Calculated properties

formula, symmetry, case, theory, remark, result
hexagonal gallium nitride, -, "Be(i)-B(Ga) associate, charge +1, spin 1/2, about Cs symmetry, nucleus: Ga with 4 N at 1.91 to 2.11 Å and 1 Be at 2.54 Å, 3.45 Å from the atom with the most spin, mean of 2 alike", DD-PBE0 on HSE06 geometries, this charge is never the stable one, quadrupole coupling eQVzz/h of ⁶⁹Ga 40.7 MHz; net spin on the atom (in its Voronoi cell) 0.007 electrons
amorphous In-Ga-Zn-O (In:Ga:Zn = 3:1:1), -, "O atom (bonded to 2 In and 1 Ga; 3.87 Å from the defect) at interstitial H (charge -1; as a hydroxyl; nearest metals Ga at 2.5 Å, In at 2.6 Å, In at 2.6 Å, Ga at 2.6 Å and In at 3.1 Å)", r2SCAN meta-GGA, "not checked against measurements; a learned potential made the glass; metals trap two of the electrons, and in HSE06 such forms are almost never as stable as charge +1; without the cell's charged background, about 0.2 eV higher per unit of positive charge; with the core hole its sign may differ", initial-state O 1s binding-energy shift (relative to its element's mean in the defect-free film) 0.47 eV; initial-state O 1s binding-energy shift (relative to the same atom without the defect) 0.23 eV
O_i in a-Ga-Zn-O (Ga:Zn = 1:2), -, "EF = E_CBM, μ = ½E(O2)", HISS, "a learned potential made the glass; not checked against measurements, and a related check on crystals missed", standard deviation over sites of the formation energy (charge 0) 0.34 eV; standard deviation over sites of the formation energy (charge -2) 0.31 eV
magnesium oxide (MgO), Fm-3m, "Ge(Mg) center, charge state +1, S = 1/2, approximately Oh symmetry", PBEsol on HSE06 geometries, this charge is never the stable one, net spin on all the Ge atoms 0.32 electrons; net spin on all the Mg atoms 0.07 electrons; net spin on all the O atoms 0.60 electrons
θ-alumina, C2/m, "Mg(Al) center, charge 0, spin 1/2, on the Al site with 6 O at a mean 1.93 Å, about C1 symmetry, nucleus: Al with 6 O at 1.87 to 1.96 Å, 1.96 Å from the atom with the most spin", r2SCAN on HSE06 geometries, "HSE06, which gave the structure, may spread the hole too far", quadrupole coupling eQVzz/h of ²⁷Al 3.43 MHz; net spin on the atom (in its Voronoi cell) -0.006 electrons
reaction (EtCp)* → CH3CH2CCHCHCHCH* on Co/Si-terminated CoSi2(110), -, -, RPBE//rev-vdW-DF2, -, activation barrier from the adsorbed reactant 0.97 eV
Si at the Σ3 (112)[1-10] symmetric tilt grain boundary (coherent twin) in bcc W, -, 1.36 solute atoms per nm², RPBE, the same calculation in r2SCAN missed its lab check, segregation energy from its most stable site in bulk W (negative if bound) (most stable site) -0.36 eV
gas-phase ligand-exchange reaction MoO2I2 + SiCl4 → MoO2ClI + SiCl3I, -, -, ωB97X-D3(BJ), -, Mo-I distance (reacting bond in the first reactant) 2.57 Å; Mo-I Mayer bond order (reacting bond in the first reactant) 1.12; Hirshfeld charge on the Mo in the first reactant 0.75 e; Si-Cl distance (reacting bond in the second reactant) 2.02 Å; Si-Cl Mayer bond order (reacting bond in the second reactant) 1.25; Hirshfeld charge on the Si in the second reactant 0.34 e